First-principles data

La₂PdSn₄ in Amm2, #38
functional: DFT-r2SCAN
unscreened plasma energy of free electrons: 3.61 eV
least unscreened plasma energy over polarisations: 2.52 eV
lowest plasmon: 12.59 eV
plasmonic quality −ε1/ε2 at 633 nm: 0.05
sunlight absorbed by an opaque piece: 47 %
daylight through a 10 nm film: 27 %

LaZn₃ in Pmmn, #59
functional: DFT-r2SCAN
unscreened plasma energy of free electrons: 3.93 eV
least unscreened plasma energy over polarisations: 2.17 eV
lowest plasmon: 11.88 eV
plasmonic quality −ε1/ε2 at 633 nm: 0.07
sunlight absorbed by an opaque piece: 38 %
daylight through a 10 nm film: 24 %

MgPt₂Sn₂ in Pmmn, #59
functional: DFT-r2SCAN
unscreened plasma energy of free electrons: 5.40 eV
least unscreened plasma energy over polarisations: 3.59 eV
lowest plasmon: 15.15 eV
plasmonic quality −ε1/ε2 at 633 nm: 0.44
sunlight absorbed by an opaque piece: 37 %
daylight through a 10 nm film: 28 %

ZrPd5Sn in P4/mmm
functional: DFT-r2SCAN
unscreened plasma energy of free electrons: 2.83 eV
least unscreened plasma energy over polarisations: 2.67 eV
lowest plasmon: 9.61 eV
sunlight absorbed by an opaque piece: 41 %
daylight through a 10 nm film: 12 %
width of hyperbolic range: 0.00 eV

NbNiRhGa in I4̄m2, #119
functional: DFT-r2SCAN
unscreened plasma energy of free electrons: 1.86 eV
least unscreened plasma energy over polarisations: 1.53 eV
lowest plasmon: 15.97 eV
sunlight absorbed by an opaque piece: 44 %
daylight through a 10 nm film: 17 %
width of hyperbolic range: 0.00 eV

HfCu6Ga6 in Immm
functional: DFT-r2SCAN
unscreened plasma energy of free electrons: 5.22 eV
least unscreened plasma energy over polarisations: 5.08 eV
lowest plasmon: 15.32 eV
plasmonic quality −ε1/ε2 at 633 nm: 0.06
sunlight absorbed by an opaque piece: 37 %
daylight through a 10 nm film: 19 %

SrLaNi₄Si₂ in P6̄m2, #187
functional: DFT-r2SCAN
unscreened plasma energy of free electrons: 5.15 eV
least unscreened plasma energy over polarisations: 2.05 eV
lowest plasmon: 12.69 eV
plasmonic quality −ε1/ε2 at 633 nm: 0.14
sunlight absorbed by an opaque piece: 42 %
daylight through a 10 nm film: 36 %

Y₈P₃S₄ in C2/m, #12
functional: DFT-r2SCAN
unscreened plasma energy of free electrons: 2.96 eV
least unscreened plasma energy over polarisations: 2.82 eV
lowest plasmon: 16.97 eV
plasmonic quality −ε1/ε2 at 633 nm: 0.47
sunlight absorbed by an opaque piece: 51 %
daylight through a 10 nm film: 66 %

Ba₂Hg in I4/mmm, #139
functional: r2SCAN+rVV10
unscreened plasma energy of free electrons: 3.60 eV
least unscreened plasma energy over polarisations: 3.26 eV
lowest plasmon: 6.24 eV
plasmonic quality −ε1/ε2 at 633 nm: 0.73
sunlight absorbed by an opaque piece: 42 %
daylight through a 10 nm film: 46 %

Ba3Au2Al9 in Immm
functional: DFT-r2SCAN
unscreened plasma energy of free electrons: 3.00 eV
least unscreened plasma energy over polarisations: 2.67 eV
lowest plasmon: 11.41 eV
sunlight absorbed by an opaque piece: 41 %
daylight through a 10 nm film: 17 %
width of hyperbolic range: 0.00 eV

Hf5PdSn3 in P63/mcm
functional: DFT-r2SCAN
unscreened plasma energy of free electrons: 2.89 eV
least unscreened plasma energy over polarisations: 2.02 eV
lowest plasmon: 15.77 eV
sunlight absorbed by an opaque piece: 47 %
daylight through a 10 nm film: 26 %
width of hyperbolic range: 0.00 eV

SrNi₆Ga₁₂ in R3̄m, #166
functional: DFT-r2SCAN
unscreened plasma energy of free electrons: 2.24 eV
lowest plasmon: 14.66 eV
plasmonic quality −ε1/ε2 at 633 nm: 0.23
sunlight absorbed by an opaque piece: 37 %
daylight through a 10 nm film: 18 %
width of hyperbolic range: 0.00 eV

AgS in P6₃/mmc, #194
functional: DFT-r2SCAN
unscreened plasma energy of free electrons: 3.10 eV
least unscreened plasma energy over polarisations: 0.99 eV
lowest plasmon: 1.66 eV
width of clear window above plasmon: 0.00 eV
sunlight absorbed by an opaque piece: 64 %
daylight through a 10 nm film: 77 %

HfZn₂Ge₂ in Cmcm, #63
functional: DFT-r2SCAN
unscreened plasma energy of free electrons: 3.96 eV
least unscreened plasma energy over polarisations: 3.03 eV
lowest plasmon: 16.97 eV
sunlight absorbed by an opaque piece: 38 %
daylight through a 10 nm film: 13 %
width of hyperbolic range: 0.00 eV

Y₅MgAg₄ in P4/mmm, #123
functional: DFT-r2SCAN
unscreened plasma energy of free electrons: 4.14 eV
least unscreened plasma energy over polarisations: 3.77 eV
lowest plasmon: 11.32 eV
plasmonic quality −ε1/ε2 at 633 nm: 0.39
sunlight absorbed by an opaque piece: 40 %
daylight through a 10 nm film: 45 %

PuZn₂ in Fd3̄m, #227
functional: DFT-r2SCAN
unscreened plasma energy of free electrons: 2.49 eV
lowest plasmon: 12.75 eV
plasmonic quality −ε1/ε2 at 633 nm: 0.59
sunlight absorbed by an opaque piece: 34 %
daylight through a 10 nm film: 23 %
mean interband ε2 from 800 to 2500 nm: 58

La₇Zn₃ in C2/m, #12
functional: DFT-r2SCAN
unscreened plasma energy of free electrons: 2.35 eV
least unscreened plasma energy over polarisations: 1.98 eV
lowest plasmon: 11.02 eV
plasmonic quality −ε1/ε2 at 633 nm: 0.49
sunlight absorbed by an opaque piece: 32 %
daylight through a 10 nm film: 20 %

Sc₂Pt₂Sn in C2/c, #15
functional: DFT-r2SCAN
unscreened plasma energy of free electrons: 2.80 eV
least unscreened plasma energy over polarisations: 1.94 eV
lowest plasmon: 12.56 eV
sunlight absorbed by an opaque piece: 45 %
daylight through a 10 nm film: 28 %
width of hyperbolic range: 0.00 eV

A-site-ordered perovskite LaCu₃Ru₄O₁₂
functional: DFT-r2SCAN
unscreened plasma energy of free electrons: 2.03 eV
sunlight absorbed by an opaque piece: 65 %
daylight through a 10 nm film: 58 %
mean interband ε2 from 800 to 2500 nm: 9.7

La3Ni2Rh2As4 in P-3m1
functional: DFT-r2SCAN
unscreened plasma energy of free electrons: 3.28 eV
least unscreened plasma energy over polarisations: 0.59 eV
lowest plasmon: 14.71 eV
sunlight absorbed by an opaque piece: 52 %
daylight through a 10 nm film: 34 %
width of hyperbolic range: 0.33 eV

Th4Si2AsSe in I4/mmm
functional: r2SCAN+rVV10
unscreened plasma energy of free electrons: 4.30 eV
lowest plasmon: 14.37 eV
sunlight absorbed by an opaque piece: 54 %
daylight through a 10 nm film: 38 %
width of hyperbolic range: 0.00 eV
mean interband ε2 from 800 to 2500 nm: 12

La₄HfN₅ in I4, #79
functional: DFT-r2SCAN
unscreened plasma energy of free electrons: 2.74 eV
least unscreened plasma energy over polarisations: 2.51 eV
lowest plasmon: 1.20 eV
width of clear window above plasmon: 0.63 eV
sunlight absorbed by an opaque piece: 72 %
daylight through a 10 nm film: 70 %

TaRhAl₂ in P4/mmm, #123
functional: DFT-r2SCAN
unscreened plasma energy of free electrons: 4.69 eV
least unscreened plasma energy over polarisations: 4.51 eV
lowest plasmon: 19.20 eV
sunlight absorbed by an opaque piece: 42 %
daylight through a 10 nm film: 21 %
width of hyperbolic range: 0.00 eV

CaNi₂SiAs in I4mm, #107
functional: DFT-r2SCAN
unscreened plasma energy of free electrons: 4.44 eV
least unscreened plasma energy over polarisations: 4.18 eV
lowest plasmon: 1.97 eV
width of clear window above plasmon: 0.00 eV
sunlight absorbed by an opaque piece: 47 %
daylight through a 10 nm film: 42 %